DFT results

Formula; System; Functional; Remark; Result
uncovered (0001) face of ruthenium; "surface Ru atom (bonded to 9 Ru, and to C of the adsorbate; 0.1 Å above the adsorbate-free surface's top heavy atom) beside reacted EtI (split into C2H5 (on Ru) and I (on Ru)), 0.99 nm⁻² coverage"; r²SCAN ΔSCF on r²SCAN+rVV10 geometries; "its lab check passed, but had no case like this; other products may be lower"; "Fermi-referenced Ru 3d5/2 XPS binding energy calibrated to a single measured peak 279.67 eV; Ru 3d5/2 chemical shift referenced to the substrate's own Ru 3d5/2 line -0.32 eV; Ru 3d5/2 XPS shift due to initial-state effects, measured from the substrate's own peak -0.27 eV; relaxation contribution to the Ru 3d5/2 chemical shift with respect to the substrate peak -0.05 eV"
bare RuAl (110) substrate; "surface Ru atom (bonded to H, 6 Al and 4 Ru; level with the adsorbate-free surface's top heavy atom) beside reacted SiHCl3 (split into Cl2Si (on Ru), H (on Ru) and Cl (on Al and Ru)), 1.00 nm⁻² coverage"; RPBE ΔSCF on r²SCAN+rVV10 geometries; "its lab check passed, but had no case like this; its calibration, in a metal, may not carry over; other products may be lower"; Fermi-referenced Ru 3d5/2 XPS binding energy calibrated to a single measured peak 278.64 eV